The initial uptake of tricarbonyl(trimethylenemethane)ruthenium after the inhibitor CF3COOH (100 Pa; a full layer wherever it stays) on bare TiN(100) vs. a-SiO₂, σ(OH) = 4.1 nm⁻² (gas-phase precursor at a pressure of 10 Pa) was studied in transition-state theory on optB88-vdW//r²SCAN+rVV10 (no better than guessing on published processes) (remark: r2SCAN+rVV10 missed its lab check on sticking probabilities; first steps on ideal surfaces, not a film's selectivity; one patch of a glass that a learned potential made; the reference surface relaxed to a lower form; the slab has a lower form; this approach missed its lab check on selectivity; uptake on TiN(100) may be too low), where its log10 of the uptake rate ratio, TiN(100) versus SiO₂, 150 °C equals -66.0.